Computed values

According to B2GP-PLYP-D3(BJ)//ωB97X-D3(BJ), the gas-phase dissociative ionization e⁻ + InCl(OiPr) → InCl + OiPr⁺ (rearranged) + 2 e⁻ (remark: not checked against measurements) has a thermochemical threshold energy at 0 K of 6.75 eV.